Computed values

Compound & Symmetry & Case & Method & Remark & Result \\
\hline
tetragonal Zr$_2$La$_2$O$_5$S$_2$ & I4/mmm & at 6 GPa & r2SCANh+SOC & - & calculated direct band gap 3.125 eV \\
monoclinic Pd$_5$Ge (palladium germanide) & C2/m & on the lattice of Ni5Ge & DFT (r2SCAN) & - & density of states N(E) averaged over approximately E$_F$ ± 0.2 eV 0.521 states/eV per atom \\
YGa & Cmcm & - & hybrid DFT (HSE06) & without LO-TO splitting & highest phonon wavenumber at q = 0 (without LO–TO splitting) 207 1/cm \\
SrRhGa & P4/nmm & - & MS-B86bl & - & volume 24.6 Å³ per atom \\